harmonic transition-state theory on optB88-vdW//rev-vdW-DF2 predicts that the reaction Ru(C2H5)Cp(CO)2* + O* → Ru(cyclo[CCHCHCHCH])(C2H5)(CO)2* + OH* on Ru(10-15) precovered with 5.9 O per nm² (1.69 nm² cell) (remark: the same calculation in rev-vdW-DF2 missed its lab check on clean surfaces' barriers; the layer rearranges into a higher form than its reference, and a lower one may exist; the barrier may be far too high, as the path may not begin at the reactant's lowest pose; the search may have missed a lower arrangement of the layer; may be too fast, as any rise to the separated fragments isn't counted) has a 200 °C forward rate constant per site at unit coverages, log10(k/s⁻¹) of -5.5, a 300 °C forward rate constant per site at unit coverages, log10(k/s⁻¹) of -2.0 and a 400 °C forward rate constant per site at unit coverages, log10(k/s⁻¹) of 0.4.
harmonic transition-state theory on RPBE//rev-vdW-DF2 gives RhF* dissociation to Rh* and F* on Rh(111) at a preadsorbed Zn coverage of 11.9 nm⁻² (simulation cell of 1.01 nm² in the surface plane) a base-10 logarithm of the forward reaction rate constant in s⁻¹ at 200 °C of 10.6, a base-10 logarithm of the forward reaction rate constant in s⁻¹ at 300 °C of 10.9 and a base-10 logarithm of the forward reaction rate constant in s⁻¹ at 400 °C of 11.1.
harmonic transition-state theory on r2SCAN+rVV10//rev-vdW-DF2 gives the reaction SiH4(a) + Br(a) → SiH3(a) + HBr(a) on Si-terminated (112) tetragonal WSi2 precovered to 6.4 Br per nm² (simulation cell of 1.24 nm² in the surface plane) (remark: the same calculation in rev-vdW-DF2 missed its lab check on clean surfaces' barriers; the surface itself rearranges; the layer rearranges into a higher form than its reference, and a lower one may exist; the layer has a lower arrangement that the search missed; the barrier may be too high, as the path starts above the reactants' lowest state) a 200 °C forward rate constant per site at unit coverages, log10(k/s⁻¹) of -13.7, a 300 °C forward rate constant per site at unit coverages, log10(k/s⁻¹) of -9.3 and a 400 °C forward rate constant per site at unit coverages, log10(k/s⁻¹) of -6.1.
harmonic transition-state theory on rev-vdW-DF2 gives the reaction N2H4* → NH2NH* + H* on Mo(321) precovered with 3.6 N(CH3)2 per nm² (1.11 nm² cell) (remark: this method missed its lab check on clean surfaces' barriers) a base-10 logarithm of the forward reaction rate constant in s⁻¹ at 200 °C of 9.5, a base-10 logarithm of the forward reaction rate constant in s⁻¹ at 300 °C of 10.1, a base-10 logarithm of the forward reaction rate constant in s⁻¹ at 400 °C of 10.6 and a log10 of the reverse rate constant in s⁻¹ at 300 °C, per site at unit coverages of -3.2.
harmonic transition-state theory on optB88-vdW//rev-vdW-DF2 gives *Al(N(CH3)2)2Cl → *Al(N(CH3)2)2 + *Cl on RuAl(110) (Al/Ru termination) (remark: the same calculation in rev-vdW-DF2 missed its lab check on barriers) a base-10 logarithm of the forward reaction rate constant in s⁻¹ at 200 °C of 8.5, a base-10 logarithm of the forward reaction rate constant in s⁻¹ at 300 °C of 9.4, a base-10 logarithm of the forward reaction rate constant in s⁻¹ at 400 °C of 9.9, a log10 of the reverse rate constant in s⁻¹ at 300 °C, per site at unit coverages of 13.1 and a log10 of the reaction probability per gas-surface collision at 300 °C of 0.0.
harmonic transition-state theory on rev-vdW-DF2 gives the reaction Al(CH3)2Cl* → Al(CH3)2* + Cl* on Al/Ni-terminated NiAl(110) precovered with 8.5 CO per nm² (0.94 nm² cell) (remark: this method missed its lab check on clean surfaces' barriers; the saddle has no imaginary mode on a rigid slab; may be too fast, as any rise to the separated fragments isn't counted) a base-10 logarithm of the forward reaction rate constant in s⁻¹ at 200 °C of 9.3, a base-10 logarithm of the forward reaction rate constant in s⁻¹ at 300 °C of 9.9 and a base-10 logarithm of the forward reaction rate constant in s⁻¹ at 400 °C of 10.4.
harmonic transition-state theory on RPBE//rev-vdW-DF2 predicts that the reaction Zr(N(CH3)2)3(Cp)* + H* → Zr(N(CH3)2)2(Cp)* + HN(CH3)2* on Si-terminated ZrSi2(021) (axes c < a < b) (remark: the saddle is only one stage's, and another may be higher; DFT didn't follow the whole path) has a 200 °C forward rate constant per site at unit coverages, log10(k/s⁻¹) of -7.0, a 300 °C forward rate constant per site at unit coverages, log10(k/s⁻¹) of -3.8, a 400 °C forward rate constant per site at unit coverages, log10(k/s⁻¹) of -1.5 and a log10 of the reverse rate constant in s⁻¹ at 300 °C, per site at unit coverages of -2.3.
harmonic transition-state theory on rev-vdW-DF2 gives the reaction Hf(cyclo[CCHCHCHCH])Cl3* → HfCl3* + cyclo[CCHCHCHCH]* on Hf/N-terminated HfN(100) (remark: this method missed its lab check on barriers) a base-10 logarithm of the forward reaction rate constant in s⁻¹ at 200 °C of -11.3, a base-10 logarithm of the forward reaction rate constant in s⁻¹ at 300 °C of -7.0, a base-10 logarithm of the forward reaction rate constant in s⁻¹ at 400 °C of -4.0 and a log10 of the reverse rate constant in s⁻¹ at 300 °C, per site at unit coverages of 5.3.